DFT results

When cyclo[CH$_{2}$CH$_{2}$CHCHCH$_{2}$CHCHCH]* + * → cyclo[CH$_{2}$CHCHCH$_{2}$CHCHCHCH]* + H* over Rh(100) is calculated with optB88-vdW//rev-vdW-DF2 (remark: not checked against measurements), the reaction energy with each species adsorbed separately is -0.52 eV. We ran optB88-vdW//rev-vdW-DF2 on HCOOH* → HCOO* + H* on Mo(110) already carrying 3.6 × 10¹⁴ PF$_{3}$/cm² (slab area 1.12 × 10⁻¹⁴ cm² per cell) (remark: not checked against measurements) and found that its reaction energy with each species adsorbed separately is -1.05 eV. We ran r2SCAN+rVV10//rev-vdW-DF2 on the CH$_{3}$CHCH$_{2}$* → CH$_{3}$CHCH* + H* step on a η2-CuAl(001) slab with Al/Cu termination, Miller indices referred to axes b < c < a (remark: not checked against measurements) and found that its reaction energy with each species adsorbed separately is 0.74 eV. When the reaction HMe-amd* → Me-amd* + H* on Al-terminated Ni2Al3(10-11) (HMe-amd: N,N'-dimethylacetamidine, Me-amd: N,N'-dimethylacetamidinate) is calculated with RPBE//rev-vdW-DF2 (remark: not checked against measurements), the reaction energy with each species adsorbed separately is -0.82 eV.